{"compound": "CsBe4P3", "space_group": "P4/mmm", "system": "-1% uniaxial deformation along [100]", "method": "r2SCAN meta-GGA", "remark": "doubtful", "static relative permittivity": 14.6}
{"compound": "Co5SbTe2", "space_group": "I4/mmm", "method": "PBEsol+DMFT", "maximum PM-phase persistent d-shell moment [μ_B]": 0.843, "instantaneous d-shell moment (maximum over sites) [μ_B]": 1.538, "quasiparticle mass enhancement": 2.150}
{"compound": "In3GaP2Sb2", "space_group": "C2", "method": "GGA-PBEsol", "ΔHf [eV per atom]": -0.14}
{"compound": "RbYRuH6", "space_group": "F-43m", "system": "keeping the KYRuH6 lattice", "method": "GGA-PBEsol", "minimum optical phonon frequency ω_min at the Γ point (imaginary modes negative) [cm⁻¹]": 111.1, "⟨ε∞⟩": 5.692, "directionally averaged long-wavelength refractive index": 2.386, "birefringence Δn (ne − no)": 0.000}
{"compound": "Y3Sc2InN6", "space_group": "P4/mmm", "method": "HSE12", "remark": "without LO-TO splitting", "ω_max(Γ) [cm⁻¹]": 676}
{"compound": "Mg2Pb3S3Se2", "space_group": "R-3m", "system": "+1% (10-10) biaxial strain", "method": "MACE-MPA-0 (machine-learned potential)", "remark": "without LO-TO splitting", "ω_max(Γ) [cm⁻¹]": 284}
{"compound": "D022 TaNi3", "space_group": "I4/mmm", "system": "+2.4% biaxial strain in the (100) plane, other dimensions held", "method": "PET-OMat-S (machine-learned potential)", "minimum optical phonon frequency ω_min at the Γ point (imaginary modes negative) [cm⁻¹]": 141.3}
{"compound": "Sn2GeSi", "space_group": "C2/m", "method": "GFN1-xTB (tight binding)", "bulk modulus B0 [GPa]": 56}
{"compound": "Mg4RhNi", "space_group": "P4/mmm", "method": "SevenNet-l3i5 (machine-learned potential)", "average volume per atom [Å^3/atom]": 17.0}
{"compound": "MgCdZn2SeS3", "space_group": "Cm", "method": "GGA-PBEsol", "bulk modulus B0 [GPa]": 65}
{"compound": "GaAuBi2", "space_group": "R3m", "system": "under 1.5 GPa pressure", "method": "HSE06 hybrid DFT", "computed energy band gap [eV]": 0.00}
{"compound": "YCu4Al2", "space_group": "I4/mmm", "method": "GGA-PBEsol", "DOS within ~0.2 eV of EF [states/eV per atom]": 0.382, "arithmetic mean of the Voigt and Reuss shear moduli [GPa]": 57.39, "Hill-averaged Young's modulus [GPa]": 148.6, "single-crystal elastic constant C11 [GPa]": 221.4, "single-crystal elastic constant C12 [GPa]": 91.73, "single-crystal elastic constant C13 [GPa]": 55.17}